Simulation summary

We ran PBEsol on HSE06 geometries on Be on Ga's site next to In on Ga's site in beta-Ga2O3 [C2/m] (charge +1, spin 1, on the Ga site with 4 O at a mean 1.84 Å and the Ga site with 6 O at a mean 2.00 Å, about C1 symmetry, nucleus: Be with 4 O at 1.60 to 1.76 Å, part of the defect, 1.76 Å from the atom with the most spin) and found that its isotropic part of the beryllium-9 hyperfine coupling tensor is 2.39 MHz, its axial hyperfine constant (A∥ − a<sub>iso</sub>)/2 of the ⁹Be nucleus is 0.41 MHz, its beryllium-9 nuclear quadrupole coupling constant (NQCC) is -0.71 MHz and its net unpaired spin inside the atomic Voronoi polyhedron is -0.011 electrons. When Si<sub>C</sub>–Be<sub>C</sub> in diamond (carbon) (charge -1, spin 1/2, about C3v symmetry, nucleus: Be with 3 C at 1.61 Å and 1 Si at 1.86 Å, part of the defect, 1.86 Å from the atom with the most spin) is calculated with HSE06, the isotropic part of the beryllium-9 hyperfine coupling tensor is -18.3 MHz, the axial hyperfine constant (A∥ − a<sub>iso</sub>)/2 of the ⁹Be nucleus is -5.51 MHz, the beryllium-9 nuclear quadrupole coupling constant (NQCC) is 1.68 MHz, the quadrupolar asymmetry parameter η<sub>Q</sub> is 0.00, the net unpaired spin inside the atomic Voronoi polyhedron is 0.233 electrons and the l = 0 projected spin population in the atom's PAW sphere is 0.015 electrons.